Computed values

With r2SCAN-L, we obtain for CuNiF6 (#148) (remark: doubtful: it includes the strain energy of another functional's geometry) a formation energy from the elements of -1.66 eV per atom. Calculations on PtRh2Sc3 (#123) with r2SCAN+SOC yield a formation energy from the elements of -1.16 eV per atom. Calculations on PbSnSSe (#10) with LAK (remark: doubtful: it includes the strain energy of another functional's geometry) yield a formation energy from the elements of -0.49 eV per atom. Calculations on PbPtMgLi (#216) with vdW-DF3-opt1 yield a formation energy from the elements of -0.50 eV per atom. With MACE-MPA-0 (machine-learned potential), we obtain for IrRu3 (#25) a formation energy from the elements of -0.04 eV per atom. With DFT-HSE06, we obtain for PbSrCl6 (#148) (remark: doubtful: it includes the strain energy of another functional's geometry) a formation energy from the elements of -1.34 eV per atom. With DFT-PBEsol, we obtain for SnCa2Ba (#63) a formation energy from the elements of -0.49 eV per atom. With rev-vdW-DF2, we obtain for AlZnCuO3 (#156) a formation energy from the elements of -1.75 eV per atom. Calculations on ScMg4La3 (#123) with DFT-r2SCAN yield a formation energy from the elements of -0.09 eV per atom. With DFT-HSE06, we obtain for SrCaFeH6 (F-43m) a formation energy from the elements of -0.53 eV per atom. With DFT-PBEsol, we obtain for AlCu2Pd4Y (#166) a formation energy from the elements of -0.59 eV per atom. With RPA@r2SCAN, we obtain for TiRu2Ni (P4/mmm) a formation energy from the elements of -0.27 eV per atom. Calculations on Ba2P2O7 (#12) with DFT-HSE06 yield a formation energy from the elements of -2.89 eV per atom. Calculations on BaLuCuNiO5 (P4mm) with DFT (LDA) yield a formation energy from the elements of -2.23 eV per atom. With PET-OMat-S (machine-learned potential), we obtain for In2Co3 (#164) a formation energy from the elements of 0.20 eV per atom. With PET-OMAD-S (machine-learned potential), we obtain for Pb2Zn2SSe3 (R3m) a formation energy from the elements of -0.46 eV per atom.